First-principles data

Formula	Symmetry	Case	Theory	Calculated band gap [eV]
Ru3Co	P-6m2	-2% biaxial strain in the (0001) plane	DFT (PBEsol)	0.00